Relaxed structures from a DFT study of a Si vacancy near the interface of nitrided SiO2 on the polar faces of 4H-SiC

They can include metastable forms and reference structures, such as a clean host or a free molecule. Learned potentials proposed many of the starting structures, and made any amorphous part.

A periodic cell (C83H3N13O62Si121), relaxed in r2SCAN:
282
Lattice="11.0972 0 0 -0.4268 11.089 0 -0.4669 -0.38 26.8402" pbc="T T T"
C 7.961 0.726 0.549
C 2.001 2.084 0.717
C 3.261 7.316 0.704
C 0.184 7.976 0.694
C 10.102 2.965 0.799
C 6.317 6.541 0.767
N 4.978 1.404 0.928
C 1.189 5.087 0.868
N 8.351 8.813 0.9
N 5.379 9.593 0.875
N 2.424 10.278 0.947
N 10.518 10.998 0.904
N 7.066 3.633 0.977
N 4.165 4.312 0.98
N 9.224 5.851 1.013
Si 9.701 1.162 1.314
Si 5.002 7.88 1.288
Si 1.967 8.581 1.343
Si 10.023 9.317 1.306
Si 7.078 10.034 1.263
Si 1.551 0.352 1.367
Si 6.652 1.929 1.357
Si 3.73 2.615 1.367
Si 0.737 3.36 1.425
Si 8.748 4.162 1.434
Si 5.814 4.801 1.447
Si 2.917 5.544 1.432
Si 8.024 7.103 1.416
Si 4.112 10.785 1.369
Si -0.184 6.279 1.472
C 9.651 1.162 3.216
C 4.966 7.801 3.205
C 1.963 8.534 3.244
C 10.103 9.272 3.224
C 7.1 10.057 3.193
C 1.55 0.411 3.254
C 6.674 1.885 3.254
C 3.681 2.618 3.262
C 0.716 3.364 3.291
C 8.799 4.115 3.302
C 5.824 4.85 3.315
C 2.854 5.597 3.298
C -0.146 6.321 3.323
C 7.954 7.084 3.29
C 4.112 10.763 3.258
Si 6.246 0.167 3.887
Si 3.256 0.9 3.901
Si 0.269 1.633 3.881
Si 8.372 2.38 3.895
Si 5.383 3.113 3.92
Si 2.426 3.86 3.908
Si 10.515 4.593 3.918
Si 7.524 5.355 3.93
Si 4.556 6.091 3.91
Si 1.564 6.822 3.914
Si 9.664 7.572 3.915
Si 6.672 8.325 3.866
Si 3.684 9.036 3.873
Si 0.697 9.782 3.896
Si 8.809 10.515 3.852
C 6.244 0.161 5.789
C 3.258 0.905 5.797
C 0.261 1.642 5.765
C 8.368 2.376 5.79
C 5.369 3.112 5.825
C 2.413 3.873 5.783
C 10.511 4.606 5.794
C 7.518 5.35 5.813
C 4.553 6.093 5.796
C 1.561 6.835 5.805
C 9.663 7.577 5.803
C 6.668 8.309 5.774
C 3.687 9.035 5.781
C 0.707 9.8 5.812
C 8.807 10.507 5.756
Si 1.557 0.458 6.447
Si 9.655 1.135 6.389
Si 6.658 1.882 6.428
Si 0.704 3.368 6.369
Si 8.799 4.11 6.398
Si 5.808 4.842 6.435
Si 2.85 5.598 6.41
Si -0.155 6.339 6.402
Si 7.951 7.078 6.422
Si 4.969 7.811 6.421
Si 1.984 8.562 6.434
Si 10.098 9.303 6.426
Si 7.101 10.024 6.409
Si 4.11 10.759 6.423
Si 3.642 2.623 6.455
C 0.781 3.298 8.23
C 9.647 1.124 8.266
C 6.624 1.883 8.318
C 8.806 4.106 8.267
C 5.787 4.811 8.327
C 2.856 5.606 8.286
C -0.15 6.332 8.274
C 7.96 7.067 8.316
C 4.974 7.798 8.314
C 1.982 8.594 8.333
C 10.129 9.324 8.324
C 7.107 10.013 8.305
C 4.114 10.751 8.322
C 1.585 0.653 8.376
C 3.453 2.595 8.377
C 1.865 2.257 8.775
Si 10.085 2.847 8.819
Si 1.154 5.108 8.844
Si 7.946 0.648 8.936
Si 7.097 3.597 8.931
Si 9.253 5.821 8.915
Si 6.241 6.546 8.949
Si 0.287 8.056 8.948
Si 8.412 8.805 8.946
Si -0.095 -0.01 8.966
Si 4.882 1.39 8.968
Si 4.051 4.305 8.977
Si 3.268 7.32 8.959
Si 5.405 9.511 8.956
Si 2.402 10.349 8.988
C 10.112 2.821 10.661
C 1.178 5.087 10.697
C 8.014 0.621 10.833
C 7.143 3.573 10.821
C 9.28 5.793 10.81
C 6.27 6.504 10.844
C 8.454 8.785 10.84
C 0 -0.033 10.874
C 5.006 1.317 10.86
Si 0.825 3.251 10.913
C 4.08 4.214 10.886
C 3.293 7.243 10.866
C 0.303 8.014 10.854
C 5.447 9.454 10.86
C 2.472 10.205 10.895
Si 9.75 1.144 11.425
Si 6.718 1.851 11.45
Si 8.886 4.048 11.389
Si -0.104 6.259 11.444
Si 8.004 7.033 11.427
Si 5.846 4.76 11.482
Si 2.843 5.5 11.479
Si 5.001 7.721 11.5
Si 2.007 8.472 11.499
Si 10.179 9.302 11.484
Si 7.151 9.986 11.465
Si 4.185 10.68 11.494
Si 1.782 0.434 11.632
Si 3.657 2.404 11.58
C 0.89 3.177 12.69
C 9.771 1.142 13.319
C 6.729 1.85 13.322
C 8.953 4.009 13.298
C 8.031 7.024 13.292
C 5.938 4.787 13.394
C 2.853 5.459 13.413
C -0.084 6.202 13.39
C 5 7.683 13.424
C 2 8.442 13.388
C 10.157 9.279 13.395
C 7.152 9.979 13.356
C 4.18 10.673 13.396
C 3.753 2.555 13.467
C 1.65 0.352 13.596
Si -0.302 4.316 13.732
Si 0.416 1.782 13.839
Si 2.268 3.682 13.834
Si 8.46 2.328 13.911
Si 7.709 5.29 13.898
Si 9.714 7.537 13.941
Si 8.852 10.525 13.948
Si 6.304 0.127 13.974
Si 5.481 3.09 14.026
Si 6.735 8.227 13.976
Si 3.718 8.937 13.953
Si 3.387 0.836 14.105
Si 4.583 5.919 14.051
Si 1.598 6.679 14.079
Si 0.755 9.691 14.109
C 0.749 3.288 15.043
O 7.998 5.387 15.516
H 6.753 8.213 15.458
O 8.457 2.181 15.555
O 3.516 8.883 15.576
O 8.622 10.728 15.586
N 6.373 0.389 15.718
O 3.712 0.915 15.723
O 4.569 5.635 15.692
N 9.552 7.711 15.658
N 5.453 3.075 15.788
N 1.652 6.733 15.865
N 0.767 9.365 15.852
H 0.669 3.314 16.126
Si 7.997 0.749 16.201
Si 5.138 1.441 16.345
Si 2.162 8.37 16.309
Si 9.029 6.252 16.417
Si 5.042 4.469 16.743
O 10.395 5.375 16.704
Si -0.599 8.714 16.713
Si 0.637 6.196 17.19
O 6.136 5.167 17.725
O 8.262 6.717 17.733
O 0.046 7.62 17.739
O 7.991 0.881 17.78
O 3.933 3.902 17.826
O 2.621 8.338 17.836
O 9.769 9.625 17.839
O 4.99 1.516 17.963
Si 6.906 6.344 18.515
O 1.179 5.61 18.628
O 6.009 7.688 18.663
O 0.304 0.599 18.803
Si 4.022 2.571 18.763
O 2.549 1.937 18.939
Si 10.025 10.429 19.216
Si 7.654 0.386 19.275
O 6.053 10.347 19.299
Si 2.5 8.811 19.36
O 2.095 10.375 19.352
Si 1.745 0.695 19.546
Si 5.573 8.839 19.719
O 9.024 -0.265 19.796
O 7.45 5.824 19.938
Si 0.698 6.351 20.035
O 3.985 8.758 19.984
O 7.433 1.728 20.144
O 10.155 6.212 20.126
O 1.461 7.805 20.105
O 4.607 2.827 20.238
O -0.364 9.777 20.562
Si 8.813 5.524 20.759
O 8.931 3.896 20.868
O 1.435 0.834 21.145
O 6.267 8.457 21.121
Si 7.924 2.712 21.346
O 1.192 5.634 21.408
Si 5.123 2.629 21.753
Si 0.212 10.66 21.821
O 6.55 3.388 21.902
O 5.427 1.081 22.149
O 8.568 6.139 22.226
O 7.588 10.447 22.169
O 8.656 1.851 22.511
Si 6.605 9.216 22.491
O 10.526 0.051 22.755
O 3.991 3.135 22.774
O 1.255 9.903 22.805
Si 8.974 0.34 23.008
Si 1.288 5.787 23.01
O 5.291 9.807 23.218
O 2.338 6.934 23.449
O 7.328 8.175 23.448
Si 5.269 0.236 23.52
Si 7.72 6.621 23.493
O 1.828 4.384 23.573
O 6.385 5.719 23.674
O -0.105 6.139 23.742
O 3.71 0.232 23.865
Si 3.183 3.674 24.057
Si 2.024 10.37 24.162
O 8.631 0.028 24.579
O 4.576 7.334 24.704
O 6.135 0.856 24.763
O 4.194 4.695 24.801
Si 5.288 5.88 24.84
O 8.623 6.555 24.811
Si 2.978 7.54 24.797
O 2.561 9.075 24.941
O 1.49 0.15 25.121
O 2.642 2.541 25.079
Si 10.112 6.07 25.1
O -0.072 2.179 25.209
O 8.248 2.382 25.346
Si 7.59 0.875 25.51
O 9.959 4.487 25.464
Si 1.405 1.67 25.682
Si 9.712 2.929 25.82
O 2.506 6.722 26.126
O -0.308 7.17 26.124
O 6.121 5.888 26.219
H 0.769 4.715 26.618

A periodic cell (C83H3N13O62Si121), relaxed in r2SCAN:
282
Lattice="11.0972 0 0 -0.4268 11.089 0 -0.4669 -0.38 26.8402" pbc="T T T"
C 7.961 0.726 0.55
C 2.001 2.085 0.718
C 3.26 7.316 0.704
C 0.183 7.976 0.694
C 10.102 2.965 0.8
C 6.316 6.541 0.768
N 4.978 1.404 0.929
C 1.188 5.087 0.869
N 8.35 8.813 0.9
N 5.379 9.594 0.875
N 2.423 10.278 0.948
N 10.517 10.999 0.905
N 7.066 3.634 0.977
N 4.165 4.312 0.981
N 9.224 5.852 1.014
Si 9.701 1.162 1.314
Si 5.001 7.88 1.289
Si 1.967 8.582 1.343
Si 10.022 9.317 1.307
Si 7.077 10.034 1.264
Si 1.55 0.352 1.367
Si 6.652 1.929 1.358
Si 3.73 2.615 1.368
Si 0.736 3.36 1.426
Si 8.748 4.162 1.435
Si 5.813 4.801 1.447
Si 2.916 5.544 1.433
Si 8.024 7.103 1.416
Si 4.112 10.786 1.37
Si -0.185 6.279 1.472
C 9.65 1.162 3.217
C 4.966 7.802 3.205
C 1.963 8.534 3.244
C 10.103 9.272 3.224
C 7.1 10.057 3.193
C 1.55 0.411 3.254
C 6.674 1.885 3.254
C 3.68 2.619 3.262
C 0.715 3.364 3.291
C 8.799 4.115 3.303
C 5.823 4.85 3.315
C 2.853 5.597 3.298
C -0.147 6.321 3.323
C 7.953 7.085 3.29
C 4.112 10.764 3.259
Si 6.246 0.167 3.887
Si 3.255 0.901 3.902
Si 0.268 1.633 3.881
Si 8.372 2.38 3.895
Si 5.383 3.113 3.92
Si 2.425 3.86 3.909
Si 10.515 4.593 3.919
Si 7.524 5.355 3.931
Si 4.555 6.092 3.911
Si 1.564 6.822 3.915
Si 9.663 7.572 3.916
Si 6.671 8.325 3.867
Si 3.683 9.037 3.873
Si 0.697 9.783 3.897
Si 8.808 10.515 3.852
C 6.244 0.162 5.789
C 3.257 0.906 5.797
C 0.261 1.642 5.766
C 8.368 2.376 5.79
C 5.369 3.112 5.825
C 2.413 3.873 5.784
C 10.511 4.607 5.795
C 7.518 5.35 5.813
C 4.553 6.093 5.796
C 1.561 6.835 5.805
C 9.662 7.578 5.803
C 6.667 8.309 5.775
C 3.686 9.035 5.781
C 0.707 9.801 5.812
C 8.806 10.507 5.757
Si 1.557 0.458 6.447
Si 9.655 1.135 6.389
Si 6.657 1.883 6.428
Si 0.703 3.368 6.369
Si 8.798 4.111 6.398
Si 5.807 4.843 6.435
Si 2.849 5.599 6.41
Si -0.155 6.339 6.402
Si 7.951 7.078 6.422
Si 4.969 7.812 6.421
Si 1.983 8.563 6.435
Si 10.098 9.303 6.426
Si 7.101 10.024 6.409
Si 4.11 10.759 6.423
Si 3.642 2.623 6.456
C 0.78 3.298 8.23
C 9.647 1.124 8.266
C 6.623 1.883 8.318
C 8.806 4.106 8.267
C 5.786 4.811 8.327
C 2.856 5.606 8.286
C -0.151 6.332 8.274
C 7.96 7.067 8.316
C 4.974 7.798 8.314
C 1.982 8.594 8.333
C 10.129 9.324 8.324
C 7.107 10.013 8.305
C 4.114 10.751 8.322
C 1.585 0.653 8.376
C 3.452 2.596 8.378
C 1.864 2.257 8.775
Si 10.085 2.848 8.818
Si 1.153 5.108 8.843
Si 7.945 0.648 8.936
Si 7.097 3.597 8.931
Si 9.253 5.821 8.915
Si 6.241 6.547 8.949
Si 0.287 8.057 8.948
Si 8.412 8.805 8.946
Si -0.095 -0.01 8.966
Si 4.882 1.391 8.968
Si 4.051 4.305 8.977
Si 3.268 7.321 8.959
Si 5.405 9.511 8.956
Si 2.402 10.349 8.989
C 10.112 2.821 10.661
C 1.178 5.087 10.697
C 8.014 0.621 10.833
C 7.143 3.572 10.821
C 9.28 5.793 10.81
C 6.27 6.504 10.844
C 8.454 8.785 10.84
C 0.001 -0.033 10.874
C 5.006 1.317 10.86
Si 0.825 3.251 10.912
C 4.08 4.214 10.886
C 3.293 7.243 10.865
C 0.303 8.014 10.853
C 5.447 9.454 10.86
C 2.472 10.205 10.895
Si 9.75 1.144 11.425
Si 6.718 1.851 11.45
Si 8.886 4.048 11.389
Si -0.104 6.259 11.444
Si 8.004 7.033 11.427
Si 5.846 4.76 11.482
Si 2.844 5.5 11.479
Si 5.001 7.721 11.5
Si 2.007 8.472 11.499
Si 10.179 9.302 11.484
Si 7.151 9.986 11.465
Si 4.185 10.68 11.494
Si 1.783 0.434 11.632
Si 3.657 2.403 11.58
C 0.891 3.177 12.689
C 9.771 1.142 13.318
C 6.729 1.85 13.322
C 8.953 4.009 13.297
C 8.031 7.024 13.292
C 5.938 4.787 13.394
C 2.853 5.459 13.413
C -0.084 6.201 13.389
C 5 7.683 13.423
C 2.001 8.442 13.388
C 10.157 9.279 13.395
C 7.152 9.979 13.356
C 4.18 10.672 13.396
C 3.753 2.554 13.466
C 1.65 0.352 13.596
Si -0.302 4.315 13.731
Si 0.416 1.782 13.838
Si 2.269 3.682 13.833
Si 8.461 2.328 13.911
Si 7.71 5.289 13.898
Si 9.714 7.537 13.941
Si 8.852 10.525 13.948
Si 6.304 0.127 13.974
Si 5.481 3.09 14.026
Si 6.735 8.227 13.976
Si 3.718 8.937 13.952
Si 3.388 0.835 14.105
Si 4.583 5.919 14.051
Si 1.598 6.679 14.079
Si 0.755 9.69 14.109
C 0.749 3.288 15.042
O 7.998 5.387 15.515
H 6.753 8.214 15.457
O 8.457 2.181 15.554
O 3.517 8.883 15.576
O 8.623 10.728 15.586
N 6.373 0.389 15.718
O 3.713 0.915 15.723
O 4.569 5.635 15.691
N 9.552 7.71 15.658
N 5.453 3.075 15.788
N 1.652 6.732 15.864
N 0.767 9.365 15.851
H 0.668 3.315 16.125
Si 7.997 0.749 16.2
Si 5.139 1.441 16.345
Si 2.162 8.369 16.309
Si 9.029 6.251 16.417
Si 5.042 4.468 16.742
O 10.394 5.374 16.704
Si -0.599 8.714 16.713
Si 0.637 6.196 17.19
O 6.136 5.166 17.725
O 8.261 6.718 17.732
O 0.046 7.62 17.739
O 7.991 0.881 17.78
O 3.933 3.901 17.825
O 2.621 8.336 17.835
O 9.77 9.625 17.839
O 4.99 1.515 17.962
Si 6.905 6.344 18.515
O 1.179 5.609 18.628
O 6.008 7.687 18.663
O 0.302 0.6 18.804
Si 4.022 2.571 18.763
O 2.548 1.936 18.937
Si 10.025 10.429 19.216
Si 7.653 0.385 19.274
O 6.052 10.346 19.297
O 2.093 10.374 19.348
Si 2.499 8.811 19.359
Si 1.744 0.695 19.545
Si 5.572 8.839 19.719
O 9.022 -0.268 19.795
O 7.45 5.823 19.937
Si 0.698 6.351 20.035
O 3.984 8.758 19.984
O 7.432 1.727 20.144
O 10.154 6.211 20.126
O 1.461 7.805 20.105
O 4.606 2.826 20.238
O -0.365 9.777 20.562
Si 8.813 5.523 20.759
O 8.93 3.895 20.866
O 1.437 0.833 21.145
O 6.266 8.459 21.12
Si 7.923 2.712 21.346
O 1.192 5.634 21.408
Si 5.123 2.629 21.753
Si 0.213 10.661 21.821
O 6.549 3.388 21.901
O 5.427 1.082 22.149
O 8.567 6.136 22.226
O 7.589 10.447 22.169
O 8.655 1.851 22.511
Si 6.605 9.216 22.491
O 10.526 0.053 22.755
O 3.991 3.136 22.774
O 1.255 9.903 22.806
Si 8.974 0.341 23.008
Si 1.288 5.787 23.01
O 5.291 9.807 23.219
O 2.338 6.934 23.449
O 7.328 8.174 23.446
Si 5.269 0.236 23.521
Si 7.719 6.62 23.492
O 1.828 4.384 23.573
O 6.384 5.719 23.674
O -0.105 6.139 23.742
O 3.71 0.232 23.866
Si 3.183 3.674 24.057
Si 2.024 10.37 24.162
O 8.631 0.028 24.579
O 4.575 7.334 24.705
O 6.136 0.856 24.764
O 4.193 4.695 24.802
Si 5.287 5.88 24.841
O 8.623 6.555 24.811
Si 2.978 7.539 24.797
O 2.56 9.075 24.942
O 1.49 0.15 25.121
O 2.642 2.541 25.079
Si 10.112 6.071 25.1
O -0.072 2.179 25.21
O 8.248 2.382 25.346
Si 7.59 0.875 25.511
O 9.959 4.488 25.465
Si 1.405 1.67 25.683
Si 9.712 2.929 25.821
O 2.505 6.722 26.127
O -0.309 7.17 26.124
O 6.12 5.888 26.22
H 0.767 4.715 26.619

A periodic cell (C83H3N13O62Si121), relaxed in r2SCAN:
282
Lattice="11.0972 0 0 -0.4268 11.089 0 -0.4669 -0.38 26.8402" pbc="T T T"
C 7.982 0.693 0.552
C 2.027 2.048 0.72
C 3.285 7.278 0.714
C 0.207 7.936 0.704
C 10.13 2.929 0.807
C 6.341 6.503 0.771
N 5.004 1.367 0.934
C 1.217 5.047 0.88
N 8.374 8.776 0.901
N 5.403 9.554 0.878
N 10.54 10.958 0.903
N 7.097 3.599 0.988
N 4.194 4.273 0.987
N 9.253 5.814 1.022
N 2.448 10.236 0.952
Si 9.726 1.124 1.315
Si 5.027 7.842 1.296
Si 10.046 9.277 1.31
Si 7.102 9.997 1.264
Si 1.573 0.312 1.365
Si 6.678 1.894 1.364
Si 3.757 2.577 1.371
Si 0.766 3.32 1.437
Si 8.78 4.126 1.446
Si 2.945 5.501 1.446
Si 8.05 7.066 1.417
Si 1.992 8.539 1.353
Si 4.137 10.747 1.371
Si 5.843 4.765 1.454
Si -0.156 6.237 1.485
C 9.678 1.121 3.218
C 4.993 7.763 3.212
C 10.127 9.227 3.226
C 7.125 10.019 3.194
C 1.571 0.366 3.252
C 6.704 1.85 3.258
C 3.709 2.577 3.27
C 0.749 3.318 3.306
C 8.838 4.078 3.313
C 5.856 4.814 3.323
C 2.884 5.545 3.319
C -0.114 6.271 3.339
C 7.982 7.046 3.291
C 1.991 8.487 3.253
C 4.139 10.725 3.259
Si 6.273 0.132 3.888
Si 3.275 0.855 3.893
Si 0.294 1.59 3.888
Si 8.405 2.344 3.896
Si 5.414 3.077 3.921
Si 2.455 3.806 3.936
Si 10.557 4.542 3.946
Si 7.561 5.317 3.934
Si 4.586 6.053 3.923
Si 1.597 6.773 3.932
Si 9.694 7.524 3.92
Si 6.7 8.287 3.871
Si 3.711 8.999 3.879
Si 0.721 9.734 3.895
Si 8.834 10.475 3.853
C 6.27 0.138 5.788
C 3.266 0.845 5.782
C 0.286 1.589 5.774
C 8.41 2.346 5.785
C 5.411 3.083 5.83
C 2.451 3.803 5.837
C 10.571 4.541 5.834
C 7.567 5.314 5.811
C 4.587 6.056 5.809
C 1.605 6.775 5.824
C 9.701 7.519 5.806
C 6.697 8.275 5.778
C 3.714 9.004 5.787
C 0.726 9.738 5.805
C 8.831 10.466 5.759
Si 1.562 0.385 6.433
Si 9.676 1.098 6.394
Si 6.707 1.861 6.421
Si 3.692 2.533 6.434
Si 0.747 3.283 6.447
Si 8.844 4.074 6.414
Si 5.86 4.824 6.437
Si 2.895 5.535 6.44
Si -0.109 6.282 6.426
Si 7.986 7.044 6.426
Si 4.995 7.784 6.426
Si 2.013 8.512 6.435
Si 10.115 9.247 6.42
Si 7.121 9.995 6.409
Si 4.132 10.736 6.421
C 1.537 0.522 8.345
C 9.657 1.092 8.271
C 6.708 1.902 8.297
C 0.813 3.151 8.347
C 8.86 4.091 8.282
C 5.903 4.862 8.315
C 2.932 5.479 8.313
C -0.089 6.262 8.299
C 8.002 7.055 8.316
C 4.989 7.809 8.316
C 2.011 8.538 8.327
C 10.122 9.25 8.309
C 7.111 10.005 8.302
C 4.111 10.84 8.31
Si -0.151 -0.102 8.94
Si 7.956 0.639 8.933
Si 4.954 1.583 8.915
C 1.681 1.951 8.917
Si 10.09 2.806 8.872
Si 7.163 3.618 8.936
Si 1.219 5.013 8.905
Si 9.292 5.805 8.937
Si 8.409 8.781 8.943
Si 5.394 9.555 8.947
Si 4.277 4.247 9.018
Si 6.288 6.581 8.951
Si 3.301 7.267 8.964
Si 0.306 8.01 8.954
Si 2.416 10.312 8.954
C 1.989 2.086 10.465
C 10.07 2.84 10.714
C -0.132 -0.09 10.834
C 7.972 0.649 10.828
C 4.98 1.395 10.811
C 7.138 3.619 10.83
C 1.176 5.119 10.756
C 9.277 5.812 10.837
C 6.281 6.568 10.845
C 8.409 8.793 10.836
C 5.404 9.507 10.842
C 4.166 4.373 10.901
C 3.279 7.287 10.865
C 0.279 8.03 10.859
C 2.418 10.25 10.855
Si 0.729 3.34 11.092
Si 1.577 0.417 11.44
Si 9.694 1.154 11.438
Si 6.687 1.895 11.433
Si 3.679 2.623 11.364
Si 8.863 4.075 11.436
Si 7.994 7.061 11.443
Si 4.133 10.753 11.444
Si 5.877 4.85 11.5
Si 2.85 5.564 11.5
Si -0.113 6.288 11.484
Si 4.985 7.771 11.493
Si 1.983 8.514 11.482
Si 10.112 9.29 11.477
Si 7.11 10.015 11.454
C 0.76 3.302 12.824
C 9.716 1.178 13.335
C 6.674 1.898 13.302
C 3.661 2.61 13.307
C 8 7.067 13.308
C 7.103 10.02 13.341
C 4.131 10.729 13.336
C 1.586 0.429 13.45
C 8.906 4.056 13.351
C 5.911 4.847 13.407
C 2.825 5.514 13.435
C -0.122 6.256 13.437
C 4.967 7.738 13.416
C 1.967 8.498 13.367
C 10.107 9.32 13.386
Si 6.245 0.173 13.938
Si 0.357 1.839 13.871
Si 8.399 2.369 13.925
Si 2.214 3.738 13.86
Si -0.361 4.378 13.858
Si 7.671 5.338 13.934
Si 3.682 9.002 13.924
Si 8.797 10.562 13.948
Si 3.322 0.901 13.973
Si 5.402 3.137 13.962
Si 9.679 7.588 13.959
Si 6.698 8.274 13.975
Si 4.552 5.978 14.06
Si 1.569 6.744 14.086
Si 0.715 9.757 14.055
C 0.734 3.305 15.153
O 7.971 5.455 15.547
H 6.711 8.268 15.457
O 3.488 8.971 15.549
O 3.616 0.985 15.603
O 8.372 2.202 15.566
O 8.539 10.749 15.583
N 6.283 0.423 15.684
N 5.334 3.116 15.727
O 4.552 5.706 15.704
N 9.513 7.786 15.672
N 0.736 9.454 15.81
N 1.638 6.821 15.866
Si 7.905 0.764 16.193
H 0.707 3.293 16.241
Si 5.031 1.476 16.276
Si 2.135 8.467 16.291
Si 9.002 6.328 16.438
Si 5.005 4.508 16.726
O 10.376 5.458 16.708
Si -0.618 8.796 16.697
Si 0.623 6.279 17.185
O 6.132 5.169 17.704
O 0.036 7.708 17.727
O 7.9 0.875 17.774
O 3.916 3.947 17.836
O 8.233 6.776 17.759
O 2.59 8.458 17.821
O 9.761 9.709 17.825
O 4.885 1.527 17.895
Si 6.881 6.345 18.521
O 1.169 5.678 18.613
O 5.961 7.671 18.691
O 0.285 0.661 18.832
Si 3.993 2.602 18.753
O 2.509 2.008 18.979
Si 10.011 10.482 19.219
Si 7.617 0.388 19.279
O 6.028 10.339 19.328
Si 2.47 8.87 19.364
O 2.084 10.44 19.395
Si 1.722 0.755 19.582
Si 5.539 8.833 19.742
O 9.002 -0.233 19.79
O 7.439 5.802 19.932
Si 0.686 6.389 20.032
O 3.95 8.774 19.996
O 7.407 1.736 20.142
O 10.144 6.218 20.121
O 1.432 7.852 20.096
O 4.632 2.807 20.216
O -0.38 9.816 20.559
Si 8.806 5.519 20.754
O 8.929 3.891 20.872
O 6.23 8.44 21.144
O 1.408 0.874 21.182
Si 7.917 2.708 21.346
O 1.195 5.666 21.397
Si 5.127 2.615 21.74
Si 0.205 10.675 21.832
O 6.546 3.385 21.909
O 5.436 1.072 22.153
O 8.567 6.138 22.22
O 7.595 10.418 22.159
O 8.646 1.831 22.502
Si 6.604 9.2 22.505
O 10.521 0.039 22.781
O 3.982 3.118 22.75
O 1.26 9.903 22.795
Si 8.965 0.322 23.005
Si 1.293 5.78 23.002
O 5.307 9.806 23.249
Si 5.277 0.235 23.531
O 1.828 4.366 23.545
Si 7.727 6.605 23.497
O 2.35 6.914 23.458
O 7.332 8.158 23.459
O 6.394 5.7 23.676
O -0.098 6.123 23.741
O 3.715 0.222 23.864
Si 3.182 3.656 24.037
Si 2.034 10.352 24.155
O 8.613 0.004 24.572
O 4.589 7.312 24.716
O 6.134 0.864 24.778
O 4.194 4.676 24.783
Si 5.295 5.854 24.841
O 8.635 6.527 24.813
Si 2.991 7.519 24.805
O 2.572 9.055 24.932
O 1.505 0.125 25.126
O 2.646 2.528 25.068
Si 10.125 6.043 25.103
O -0.056 2.151 25.214
O 8.267 2.359 25.357
Si 7.594 0.858 25.516
O 9.981 4.461 25.47
Si 1.423 1.645 25.683
Si 9.733 2.903 25.829
O 2.521 6.701 26.136
O -0.29 7.134 26.133
O 6.127 5.844 26.221
H 0.795 4.678 26.63
